Simulation summary

* indium(III) telluride (space group R-3m, No. 166), 2D form, 1 monolayer: LDA (VWN)+SOC density of states within about 0.2 eV of the Fermi level 0.438 states/eV per atom
* rock-salt LuSe (space group Fm-3m), (110) surface, 15.9 Å film: PBE density of states within about 0.2 eV of the Fermi level 0.608 states/eV per atom
* ruthenium, thin film exposing the (0001) face, approximately 11 Å thick: BLYP density of states within about 0.2 eV of the Fermi level 1.224 states/eV per atom
* Mo1 W1, thin film exposing the (001) face, around 13 Å thick, {110} surface in the parent cubic setting, substitutional Re on the outermost Mo sites: WC (remark: doubtful: the average over energy may be far from the value at the Fermi level itself, and can even change the other way) density of states within about 0.2 eV of the Fermi level 0.713 states/eV per atom
* CaSi, (100) film, about 11 Å thick: PBEsol density of states within about 0.2 eV of the Fermi level 0.543 states/eV per atom
* tantalum carbide, thin film exposing the (001) face, approximately 11 Å thick: r2SCAN density of states within about 0.2 eV of the Fermi level 0.332 states/eV per atom
* (001)-oriented rocksalt indium nitride surface (space group Fm-3m, No. 225), 9.3 Å thick film: PBE density of states within about 0.2 eV of the Fermi level 0.060 states/eV per atom
* NbCrGe (space group P-62m), (10-10) surface, 5.8 Å film: PBEsol (remark: doubtful) density of states within about 0.2 eV of the Fermi level 0.959 states/eV per atom
* (001)-oriented distrontium cuprate surface (space group Immm, No. 71), 19.1 Å thick film: PBE (remark: doubtful) density of states within about 0.2 eV of the Fermi level 0.121 states/eV per atom
* scandium monosulfide, thin film exposing the (110) face, roughly 9 Å in thickness, outermost Sc sites occupied by Pb: PBEsol density of states within about 0.2 eV of the Fermi level 0.399 states/eV per atom
* C3 Hf1 Ta2 (space group P-3m1, No. 164): PBE density of states within about 0.2 eV of the Fermi level 0.261 states/eV per atom
* MnCoB2 (space group Pmn21), (100) surface, 6.0 Å film: PBEsol density of states within about 0.2 eV of the Fermi level 0.493 states/eV per atom, spin polarisation near the Fermi level -56.15 %, largest spin moment on one atom 2.558 μB
* Mo2 S6 Zr1 (space group Cm, No. 8): SCAN density of states within about 0.2 eV of the Fermi level 0.561 states/eV per atom
* MnFeNi2 (space group P4/mmm), (110) surface, 7.4 Å film: LDA density of states within about 0.2 eV of the Fermi level 1.051 states/eV per atom, spin polarisation near the Fermi level -37.86 %, largest spin moment on one atom 3.766 μB
* Zr (space group Fm-3m), (001) surface, 4.5 Å film: PBE density of states within about 0.2 eV of the Fermi level 1.471 states/eV per atom
* In2AlNSb2 (space group I-4m2), (100) surface, 4.1 Å film: PBE density of states within about 0.2 eV of the Fermi level 0.161 states/eV per atom
* S2 Se2 V1 Zr1 (space group Pm, No. 6), 2D form, 1 monolayer: PBE+D3(BJ) density of states within about 0.2 eV of the Fermi level 0.490 states/eV per atom, spin polarisation near the Fermi level 79.77 %, largest spin moment on one atom 1.126 μB
* (11-20)-oriented Co1 Rh1 surface (space group R-3m, No. 166), 5.2 Å thick film: PBE density of states within about 0.2 eV of the Fermi level 1.370 states/eV per atom, spin polarisation near the Fermi level -26.96 %, largest spin moment on one atom 1.998 μB
* Co1 Ni1 Si2, thin film exposing the (010) face, film thickness ~12 Å, plane indexed on the ordered lattice, Pt replacing the outermost Co atoms: PBEsol density of states within about 0.2 eV of the Fermi level 0.408 states/eV per atom
* (100)-oriented Co1 Si3 Th1 surface (space group I4mm, No. 107), 6.2 Å thick film: r2SCAN+rVV10 density of states within about 0.2 eV of the Fermi level 0.543 states/eV per atom
* As1 Br1 Pt1 (space group P3m1, No. 156): PBE+D3(BJ) (remark: doubtful) density of states within about 0.2 eV of the Fermi level 0.119 states/eV per atom
* Nb1 Te4 W1 (space group Pmn21, No. 31), 2D form, 1 monolayer: PBE density of states within about 0.2 eV of the Fermi level 0.255 states/eV per atom
* Ni (space group Fm-3m), (111) surface, 6.0 Å film: PBE density of states within about 0.2 eV of the Fermi level 1.793 states/eV per atom, spin polarisation near the Fermi level -82.36 %, largest spin moment on one atom 0.770 μB
* tantalum disulfide (space group R-3m, No. 166), 2D form, 5L: PBE+D3(BJ) density of states within about 0.2 eV of the Fermi level 0.478 states/eV per atom
* (010)-oriented Ge1 Si1 Ti2 surface (space group C2/m, No. 12), 3.7 Å thick film: LDA density of states within about 0.2 eV of the Fermi level 1.653 states/eV per atom
* (110)-oriented Ag1 Cu1 Ti2 surface (space group P4mm, No. 99), 6.7 Å thick film: LDA density of states within about 0.2 eV of the Fermi level 1.132 states/eV per atom
* (100)-oriented Ge1 Mn2 Si1 surface (space group P21, No. 4), 4.6 Å thick film: PBE density of states within about 0.2 eV of the Fermi level 0.658 states/eV per atom, spin polarisation near the Fermi level -18.56 %, largest spin moment on one atom 2.890 μB
* Co3Se4 (space group C2/m), (001) surface, 5.3 Å film: PBEsol density of states within about 0.2 eV of the Fermi level 0.864 states/eV per atom, spin polarisation near the Fermi level -7.41 %, largest spin moment on one atom 0.478 μB
* (101)-oriented indium surface (space group I4/mmm, No. 139), 12.9 Å thick film: LDA (VWN)+SOC density of states within about 0.2 eV of the Fermi level 0.502 states/eV per atom
* (11-20)-oriented Hf3 N2 surface (space group R3m, No. 160), 4.8 Å thick film: PBE density of states within about 0.2 eV of the Fermi level 0.770 states/eV per atom
* N3 Nb1 Ti2 (space group I4/mmm, No. 139): revPBE density of states within about 0.2 eV of the Fermi level 0.444 states/eV per atom
* HfNi2Si2 (space group I4/mmm), (100) surface, 3.7 Å film: PBEsol density of states within about 0.2 eV of the Fermi level 0.604 states/eV per atom